{"compound": "C6Mo5W", "space_group": "Amm2", "system": "uniaxial ε_[001] = -1.5%, ε⊥ = 0", "method": "TPSS", "density of electronic states g(E) within roughly 0.4 eV on either side of the Fermi level [states/eV per atom]": 0.207, "total energy per atom referenced to zero strain [meV per atom]": 4.902, "uniaxial stress (tension positive) [GPa]": -10.05}